First-principles data

Task: estimate the r²SCAN result for the Y-Hf-Pt-Ga compound YHfPt4Ga2 (No. 187).
Answer: Y 4d contribution to N(EF) in states per eV per Y atom 0.45, Hf 5d contribution to N(EF) in states per eV per Hf atom 0.64, Pt 5d contribution to N(EF) in states per eV per Pt atom 0.16, Ga 4s contribution to N(EF) in states per eV per Ga atom 0.032 and Ga 4p contribution to N(EF) in states per eV per Ga atom 0.56

Task: estimate the r²SCAN result for ScMg2Sb (scandium magnesium antimonide) (No. 123).
Answer: Sc 3d contribution to N(EF) in states per eV per Sc atom 1.24, Sb 5s contribution to N(EF) in states per eV per Sb atom 0.041 and Sb 5p contribution to N(EF) in states per eV per Sb atom 0.14

Q: What does r²SCAN give for the Mg-Ni-Rh compound Mg6NiRh5 (No. 71)?
A: The Ni 3d contribution to N(EF) in states per eV per Ni atom is 0.63 and the Rh 4d contribution to N(EF) in states per eV per Rh atom is 0.55.

Task: estimate the r²SCAN result for the Co-Rh-Pt compound Co2RhPt3 (No. 65).
Answer: Co 3d contribution to N(EF) in states per eV per Co atom 0.79, Rh 4d contribution to N(EF) in states per eV per Rh atom 0.91 and Pt 5d contribution to N(EF) in states per eV per Pt atom 0.37

Q: What does r²SCAN give for TaRu2Pd (P4/mmm)?
A: The Ta 5d contribution to N(EF) in states per eV per Ta atom is 0.33, the Ru 4d contribution to N(EF) in states per eV per Ru atom is 0.93 and the Pd 4d contribution to N(EF) in states per eV per Pd atom is 0.20.

Task: estimate the r2SCAN+rVV10 result for TlCuUTe4 (thallium copper uranium telluride) (No. 11).
Answer: Tl 6s contribution to N(EF) in states per eV per Tl atom 0.024, Tl 6p contribution to N(EF) in states per eV per Tl atom 0.018, Cu 3d contribution to N(EF) in states per eV per Cu atom 0.098, U 6d contribution to N(EF) in states per eV per U atom 0.066, U 5f contribution to N(EF) in states per eV per U atom 0.42 and Te 5s contribution to N(EF) in states per eV per Te atom 0.007

Task: estimate the r²SCAN result for Sc2MgZn3 (P-3m1).
Answer: Sc 3d contribution to N(EF) in states per eV per Sc atom 1.09 and Zn 3d contribution to N(EF) in states per eV per Zn atom 0.013

Q: What does r²SCAN give for the Sc-Hf-Co compound Sc2Hf2Co3 (No. 166)?
A: The Sc 3d contribution to N(EF) in states per eV per Sc atom is 0.35, the Hf 5d contribution to N(EF) in states per eV per Hf atom is 0.53 and the Co 3d contribution to N(EF) in states per eV per Co atom is 0.24.

Task: estimate the r²SCAN result for the Ti-Pd-Pt compound Ti6Pd5Pt (No. 71).
Answer: Ti 3d contribution to N(EF) in states per eV per Ti atom 1.11, Pd 4d contribution to N(EF) in states per eV per Pd atom 0.25 and Pt 5d contribution to N(EF) in states per eV per Pt atom 0.28

Q: What does r²SCAN give for LaNiRhSb2 (lanthanum nickel rhodium antimonide) (No. 129)?
A: The La 5d contribution to N(EF) in states per eV per La atom is 0.35, the La 4f contribution to N(EF) in states per eV per La atom is 0.074, the Ni 3d contribution to N(EF) in states per eV per Ni atom is 0.31, the Rh 4d contribution to N(EF) in states per eV per Rh atom is 0.54, the Sb 5s contribution to N(EF) in states per eV per Sb atom is 0.040 and the Sb 5p contribution to N(EF) in states per eV per Sb atom is 0.22.

Q: What does r²SCAN give for the Ca-Mg-Ir compound CaMgIr4 (No. 216)?
A: The Ca 3d contribution to N(EF) in states per eV per Ca atom is 0.077 and the Ir 5d contribution to N(EF) in states per eV per Ir atom is 0.74.

Q: What does r²SCAN give for the Lu-Cu-Sn compound LuCuSn (No. 194)?
A: The Lu 5d contribution to N(EF) in states per eV per Lu atom is 0.56, the Lu 4f contribution to N(EF) in states per eV per Lu atom is 0.001, the Cu 3d contribution to N(EF) in states per eV per Cu atom is 0.096, the Sn 5s contribution to N(EF) in states per eV per Sn atom is 0.010 and the Sn 5p contribution to N(EF) in states per eV per Sn atom is 0.17.

Task: estimate the r²SCAN result for Nb4Mo2Sn3C3 (niobium molybdenum tin carbide) (No. 15).
Answer: Nb 4d contribution to N(EF) in states per eV per Nb atom 0.80, Mo 4d contribution to N(EF) in states per eV per Mo atom 0.99, Sn 5s contribution to N(EF) in states per eV per Sn atom 0.038, Sn 5p contribution to N(EF) in states per eV per Sn atom 0.23 and C 2p contribution to N(EF) in states per eV per C atom 0.096

Task: estimate the r²SCAN result for the La-Ag-Ga compound LaAg2Ga2 (No. 129).
Answer: La 5d contribution to N(EF) in states per eV per La atom 1.13, La 4f contribution to N(EF) in states per eV per La atom 0.10, Ag 4d contribution to N(EF) in states per eV per Ag atom 0.099, Ga 4s contribution to N(EF) in states per eV per Ga atom 0.045 and Ga 4p contribution to N(EF) in states per eV per Ga atom 0.66

Task: estimate the r²SCAN result for PdPt14Ge (Cmmm).
Answer: Pd 4d contribution to N(EF) in states per eV per Pd atom 0.91, Pt 5d contribution to N(EF) in states per eV per Pt atom 0.99, Ge 4s contribution to N(EF) in states per eV per Ge atom 0.11 and Ge 4p contribution to N(EF) in states per eV per Ge atom 0.17

Q: What does r²SCAN give for SrYSi2 (strontium yttrium silicide) (No. 38)?
A: The Sr 4d contribution to N(EF) in states per eV per Sr atom is 0.46, the Y 4d contribution to N(EF) in states per eV per Y atom is 0.80 and the Si 3p contribution to N(EF) in states per eV per Si atom is 0.16.